Calculations on the reaction O-[C3H9Si]* + Ru(EtCp)2 → O-Ru(EtCp)* + [C3H9Si]EtCp (Ru(EtCp)2 = bis(ethylcyclopentadienyl)ruthenium) at a full inhibitor layer of (dimethylamino)trimethylsilane (bound by SiMe3(NMe2) + H* → SiC3H9* + C2H7N; 2.0 per nm²) on β-Si₃N₄(0001) slab carrying 6.0 OH and 6.0 NH surface groups per nm² (slab cell with a surface area of 1.50 nm²) with ωB97M-V//r²SCAN+rVV10 (remark: not checked against measurements; from a constrained structure, not a true saddle; the slab has a lower form) yield a transition-state energy (relative to the separated reactants) of 4.74 eV and an activation barrier (from the adsorbed state) of 5.48 eV.

With rev-vdW-DF2 on r²SCAN+rVV10 geometries, we obtain for the reaction Si-C + NH3 → Si-NH2 + H-C of one molecule with one Si-C bond in amorphous SiBCN containing 8 atomic percent hydrogen (modeled as Si₂₈B₂₄N₅₄C₈H₁₀) (lowest identified by screening such bonds) (remark: barely checked against measurements; the glass is a bond-switching model; this glass's gap and easiest reactions may be those of defects; probably about 0.2 eV too low, to judge by coupled cluster on molecules; the attacked bond doesn't fully break) a transition-state energy (relative to the free gas and the empty glass) of -0.31 eV.

With r²SCAN+rVV10, we obtain for the reaction Si-Si + H2 → Si-H + H-Si of one molecule with one Si-Si bond in a-Si:H supercell of composition H₁₂Si₁₀₈ (hydrogen atomic fraction 10%) (averaged over 3 representative bonds) (remark: barely checked against measurements; a learned potential made the glass; some cells of the glass have a lower form; probably about 0.2 eV too low, to judge by coupled cluster on molecules) a transition-state energy (relative to the free gas and the empty glass) of 2.04 eV.

Calculations on the reaction O-H* + Ru(tmm)(CO)3 → O-Ru(CO)3(tmm·H)* (Ru(tmm)(CO)3 = tricarbonyl(trimethylenemethane)ruthenium) at a full inhibitor layer of aniline (bound by aniline + OH* → C6H6N* + H2O; 3.9 per nm²), less one molecule per cell, on a-Ta₂O₅ with a surface OH coverage of 4.7 per nm² (slab cell with a surface area of 1.27 nm²) with optB88-vdW//r²SCAN+rVV10 (remark: not checked against measurements; one patch of a glass that a learned potential made; the slab has a lower form) yield a transition-state energy (relative to the separated reactants) of 0.42 eV, an activation barrier (from the adsorbed state) of 1.20 eV, a shift of the transition-state energy by the inhibitor (inhibited less uninhibited surface, each at its best site) of 0.36 eV and a reaction energy (from the separated reactants to the adsorbed products) of -0.74 eV.

With optB88-vdW//r²SCAN+rVV10, we obtain for the reaction Ru(chd)(CO)3 → C9H7O3Ru* + H* (by C-H scission; Ru(chd)(CO)3 = tricarbonyl(1,3-cyclohexadiene)ruthenium) at a full inhibitor layer of acetic acid (bound by AcOH → C2H3O2* + ½ H2; 7.6 per nm²), less one molecule per cell, on clean Ru(0001) surface (slab cell with a surface area of 1.57 nm²) (remark: not checked against measurements) a transition-state energy (relative to the separated reactants) of 1.25 eV, an activation barrier (from the adsorbed state) of 1.88 eV and a shift of the transition-state energy by the inhibitor (inhibited less uninhibited surface, each at its best site) of 3.39 eV.

Calculations on the reaction MoOF4 → MoF4* + O* at a full inhibitor layer of aniline (bound by aniline → C6H6N* + ½ H2; 2.0 per nm²), less one molecule per cell, on clean W(110) surface (slab cell with a surface area of 1.48 nm²) with r²SCAN+rVV10 (remark: not checked against measurements) yield a transition-state energy (relative to the separated reactants) of -4.90 eV, a shift of the transition-state energy by the inhibitor (inhibited less uninhibited surface, each at its best site) of -0.63 eV and a reaction energy (from the separated reactants to the adsorbed products) of -5.50 eV.

With r²SCAN+rVV10, we obtain for the reaction B(CH3)3(g) → B(CH3)2* + CH3* (dissociative adsorption) at two neighbouring atoms of a step's edge (bare Si and bare Si) on otherwise H-covered 4H-SiC(000-1) with bilayer steps (2.62 nm² cell) (remark: this method missed its lab check on barriers; a spin crossing wasn't calculated; a structure isn't fully relaxed; its electronic state is in doubt) a transition-state energy (relative to the separated reactants) of -0.79 eV.

Calculations on the reaction Mo(NMe2)4 → Mo(NMe2)3* + NMe2* (Mo(NMe2)4 = tetrakis(dimethylamido)molybdenum) at a full inhibitor layer of butanethiol (bound by BuSH → C4H9S* + ½ H2; 5.9 per nm²) on clean Mo(110) surface (slab cell with a surface area of 1.54 nm²) with r²SCAN+rVV10 (remark: not checked against measurements; a surface atom is drawn up, over an unknown barrier; from a constrained structure, not a true saddle) yield a transition-state energy (relative to the separated reactants) of 7.00 eV, an activation barrier (from the adsorbed state) of 7.45 eV and a shift of the transition-state energy by the inhibitor (inhibited less uninhibited surface, each at its best site) of 11.27 eV.

With HSE06-D3(BJ)//r²SCAN+rVV10, we obtain for the reaction AsH3(g) → AsH2* + H* (dissociative adsorption; AsH2 goes to the Si atom and H to the Sb atom) at the two atoms of one dimer (bare Si and bare Sb) on clean Si(001)-2×1 (2.36 nm² cell) (remark: r2SCAN+rVV10 missed its lab check on barriers; a barrierless path may exist; a lower path may exist; its electronic state is in doubt) a transition-state energy (relative to the separated reactants) of 0.20 eV and a reverse barrier of 1.09 eV.

Calculations on the reaction Si-O + HCl → Si-Cl + H-O of one molecule with one Si-O bond in organosilicate glass (SiCOH) with one methyl group to each Si (modelled as Si22C22O33H66) (at one 1.64 Å bond picked for a low transition state, with the attacked Si bonded to O at 1.61, O at 1.64, O at 1.64 and C at 1.84 Å, and the leaving O to 2 Si at an angle of 127° to the bond) with rev-vdW-DF2 on r²SCAN+rVV10 geometries (remark: barely checked against measurements; the glass is a bond-switching model; probably about 0.2 eV too low, to judge by coupled cluster on molecules) yield a transition-state energy (relative to the free gas and the empty glass) of 0.86 eV and an activation barrier (from the molecule's lowest state beside the bond) of 1.36 eV.

Calculations on the reaction Si-O + HF → Si-F + H-O of one molecule with one Si-O bond in amorphous phase of Zn₂SiO₄ (one site chosen for a low-lying TS, bond length 1.64 Å, attacked Si neighbors: 4 O, leaving O neighbors: 1 Si + 2 Zn, angles to the bond: 108°, 125°) with r²SCAN on r²SCAN+rVV10 geometries (remark: barely checked against measurements; a learned potential made the glass; other bonds change too; probably about 0.2 eV too low, to judge by coupled cluster on molecules; the search is unsure in glasses with a metal; includes a lasting rearrangement of the glass; a higher saddle may lie on the way) yield a transition-state energy (relative to the free gas and the empty glass) of -0.19 eV.

With HSE06-D3(BJ)//r²SCAN+rVV10, we obtain for the reaction O-H* + Ru(cymene)(chd) → O-Ru(cymene)(chd·H)* (Ru(cymene)(chd) = (1,3-cyclohexadiene)(p-cymene)ruthenium) at a full inhibitor layer of (dimethylamino)trimethylsilane (bound by SiMe3(NMe2) + H* → SiC3H9* + C2H7N; 0.7 per nm²) on model SiOCH: methylated a-SiO₂, 2.8 Si-CH₃ nm⁻², 1.4 OH nm⁻² (slab cell with a surface area of 1.45 nm²) (remark: not checked against measurements; from a constrained structure, not a true saddle; one patch of a glass that a learned potential made; the slab may have a lower form) a transition-state energy (relative to the separated reactants) of 0.91 eV, an activation barrier (from the adsorbed state) of 1.80 eV and a shift of the transition-state energy by the inhibitor (inhibited less uninhibited surface, each at its best site) of 0.90 eV.

With optB88-vdW//r²SCAN+rVV10, we obtain for the reaction O-H* + WCl5 → O-WCl4* + HCl at a full inhibitor layer of aniline (bound by aniline + OH* → C6H6N* + H2O; 4.5 per nm²) on a-Al₂O₃ with a surface OH coverage of 7.2 per nm² (slab cell with a surface area of 1.11 nm²) (remark: not checked against measurements; from a constrained structure, not a true saddle; one patch of a glass that a learned potential made; the slab has a lower form) a transition-state energy (relative to the separated reactants) of 2.50 eV, an activation barrier (from the adsorbed state) of 3.09 eV and a shift of the transition-state energy by the inhibitor (inhibited less uninhibited surface, each at its best site) of 3.90 eV.

With r²SCAN+rVV10, we obtain for the reaction Ru(EtCp)2 → C14H17Ru* + H* (by C-H scission, on the surface's metal atoms; Ru(EtCp)2 = bis(ethylcyclopentadienyl)ruthenium) at a full inhibitor layer of thiophene (bound by thiophene → C4H3S* + ½ H2; 3.9 per nm²), less one molecule per cell, on clean (100) surface of TiN (slab cell with a surface area of 1.78 nm²) (remark: not checked against measurements; from a constrained structure, not a true saddle) a transition-state energy (relative to the separated reactants) of 0.15 eV, an activation barrier (from the adsorbed state) of 1.35 eV and a shift of the transition-state energy by the inhibitor (inhibited less uninhibited surface, each at its best site) of -0.17 eV.

With optB88-vdW//r²SCAN+rVV10, we obtain for the reaction Ru(cymene)(chd) → Ru(cymene)* + chd (Ru(cymene)(chd) = (1,3-cyclohexadiene)(p-cymene)ruthenium) on AlN(0001) with 3/4 ML NH₂ and 1/4 ML NH₃ on the top-layer Al atoms (slab cell with a surface area of 1.00 nm²) (remark: r2SCAN+rVV10 missed its lab check on barriers; a lower path may exist; from a constrained structure, not a true saddle; the polar slab has an unscreened field) a transition-state energy (relative to the separated reactants) of 1.65 eV.

With ωB97M-V//r²SCAN+rVV10, we obtain for the reaction Hf(NMe2)4 → HfC8H24N4(H)* (in which the surface's O-H bond parts, with what it took from the surface in brackets; Hf(NMe2)4 = tetrakis(dimethylamido)hafnium) at a full inhibitor layer of hexamethyldisilazane (bound by SiMe3(NHSiMe3) + H* → SiC3H9* + SiC3H11N; 2.5 per nm²), less one molecule per cell, on amorphous HfO2 with 6.7 OH per nm² (1.19 nm² cell) (remark: not checked against measurements; one patch of a glass that a learned potential made) a transition-state energy (relative to the separated reactants) of -0.91 eV, an activation barrier (from the adsorbed state) of 0.23 eV and a shift of the transition-state energy by the inhibitor (inhibited less uninhibited surface, each at its best site) of 1.74 eV.

With PBE0-D3(BJ) on r²SCAN+rVV10 geometries, we obtain for the reaction Si-C + HCl → Si-Cl + H-C of one molecule with one Si-C bond in hydrogenated a-SiCN containing 39 atom % H (Si₃₆N₂₂C₂₈H₅₄ supercell) (lowest identified by screening such bonds) (remark: barely checked against measurements; the glass is a bond-switching model; probably about 0.2 eV too low, to judge by coupled cluster on molecules; the molecule may have easier ways to react) a transition-state energy (relative to the free gas and the empty glass) of -0.05 eV.

With rev-vdW-DF2//r²SCAN+rVV10, we obtain for the reaction Hf(NMe2)4 → C8H23HfN4* + H* (by C-H scission; Hf(NMe2)4 = tetrakis(dimethylamido)hafnium) at a full inhibitor layer of thiophene (bound by thiophene → C4H3S* + ½ H2; 4.7 per nm²), less one molecule per cell, on clean Cu(111) surface (slab cell with a surface area of 1.48 nm²) (remark: not checked against measurements) a transition-state energy (relative to the separated reactants) of 0.54 eV and an activation barrier (from the adsorbed state) of 1.24 eV.

Calculations on the reaction Hf(NMe2)4 → C8H23HfN4* + H* (by C-H scission; Hf(NMe2)4 = tetrakis(dimethylamido)hafnium) on disordered RuO₂ adlayer on Ru(0001) with surface OH coverage of 3.8 per nm² (model of native RuOx on Ru) (slab cell with a surface area of 1.57 nm²) with r²SCAN+rVV10 (remark: this method missed its lab check on barriers; one patch of a glass that a learned potential made) yield a transition-state energy (relative to the separated reactants) of -2.80 eV.

With HSE06-D3(BJ)//r²SCAN+rVV10, we obtain for the reaction O-H* + Ru(tmm)(CO)3 → O-Ru(CO)3(tmm·H)* (Ru(tmm)(CO)3 = tricarbonyl(trimethylenemethane)ruthenium) at a full inhibitor layer of acetylacetone (enol) (bound by Hacac + OH* → C5H7O2* + H2O; 3.0 per nm²) on hydroxylated m-ZrO₂(1̄11) surface (4.5 bridging OH/nm²) (slab cell with a surface area of 1.33 nm²) (remark: not checked against measurements; from a constrained structure, not a true saddle) a transition-state energy (relative to the separated reactants) of 3.16 eV, an activation barrier (from the adsorbed state) of 3.66 eV and a shift of the transition-state energy by the inhibitor (inhibited less uninhibited surface, each at its best site) of 2.97 eV.

Calculations on the reaction MoCl5 → MoCl4* + Cl* at a full inhibitor layer of (dimethylamino)trimethylsilane (bound by SiMe3(NMe2) → SiC5H14N* + ½ H2; 1.8 per nm²), less one molecule per cell, on clean Pt(111) surface (slab cell with a surface area of 1.67 nm²) with r²SCAN+rVV10 (remark: not checked against measurements; an unconfirmed saddle) yield a transition-state energy (relative to the separated reactants) of -3.63 eV, an activation barrier (from the adsorbed state) of 0.08 eV and a shift of the transition-state energy by the inhibitor (inhibited less uninhibited surface, each at its best site) of -0.53 eV.

With rev-vdW-DF2//r²SCAN+rVV10, we obtain for the reaction O-H* + Hf(NMe2)4 → O-Hf(NMe2)3* + HNMe2 (Hf(NMe2)4 = tetrakis(dimethylamido)hafnium) at a full inhibitor layer of butanethiol (bound by BuSH + OH* → C4H9S* + H2O; 2.7 per nm²), less one molecule per cell, on amorphous TiO2 with 4.1 OH per nm² (1.46 nm² cell) (remark: not checked against measurements; from a constrained structure, not a true saddle; one patch of a glass that a learned potential made; the true top may be higher) a transition-state energy (relative to the separated reactants) of -1.34 eV, an activation barrier (from the adsorbed state) of 0.32 eV and a shift of the transition-state energy by the inhibitor (inhibited less uninhibited surface, each at its best site) of 0.43 eV.

With PBE0-D3(BJ) on r²SCAN+rVV10 geometries, we obtain for the reaction B-O + H2O → B-OH + H-O of one molecule with one B-O bond in BSG oxide with a 4:15 B-to-Si atomic ratio (simulation cell Si₃₀B₈O₇₂) (lowest identified by screening such bonds) (remark: barely checked against measurements; the glass is a bond-switching model; probably about 0.2 eV too low, to judge by coupled cluster on molecules) a transition-state energy (relative to the free gas and the empty glass) of 0.35 eV.

With optB88-vdW//r²SCAN+rVV10, we obtain for the reaction Ru(EtCp)2 → C14H17Ru* + H* (by C-H scission; Ru(EtCp)2 = bis(ethylcyclopentadienyl)ruthenium) at a full inhibitor layer of butanal (bound by butanal → C4H7O* + ½ H2; 6.1 per nm²) on bare Co(0001) (1.47 nm² cell) (remark: not checked against measurements; a structure isn't fully relaxed; from a constrained structure, not a true saddle; the inhibitors move aside, over an unknown barrier) a transition-state energy (relative to the separated reactants) of 3.63 eV, an activation barrier (from the adsorbed state) of 4.30 eV and a shift of the transition-state energy by the inhibitor (inhibited less uninhibited surface, each at its best site) of 4.07 eV.